Calculated properties

[rev-vdW-DF2] HCO adsorbed on Ru(0001) with a precoverage of 2.0 CH2CHCHCH2 nm⁻², cell cross-section 1.02 nm^2 (remark: an adsorbed state may be short-lived): shortest adsorbate-to-substrate C–Ru bond distance = 2.01 Å, shortest adsorbate-to-substrate O–Ru bond distance = 2.14 Å, internal C-H bond length of the adsorbate = 1.11 Å, internal C-O bond length of the adsorbate = 1.33 Å
[rev-vdW-DF2] COH adsorbed on RuAl(110) exposing both Al and Ru atoms: shortest adsorbate-to-substrate C–Ru bond distance = 1.95 Å, shortest adsorbate-to-substrate C–Al bond distance = 2.53 Å, internal C-O bond length of the adsorbate = 1.34 Å, internal O-H bond length of the adsorbate = 0.98 Å